Simulation summary

one-shot HSE06 on r2SCAN+rVV10 orbitals and geometries run on isolated slab with 6 metal-atom layers built from bulk ferroelectric Pca21 Hf0.5Zr0.5O2 in the (010) orientation, polar axis c, Hf and Zr in alternate planes, 2×1 cell, bare, doped with 2 N for O and 1 O vacancy per 53 Å² cell, dopants in the middle layers (remark: not checked against measurements; the doped film is only metastable; the k-mesh can miss a band edge) finished: mean IE of the two faces = 8.61 eV, depth of the conduction band minimum below the vacuum level, averaged over both faces = 3.88 eV, computed energy gap (counting any surface states) = 4.74 eV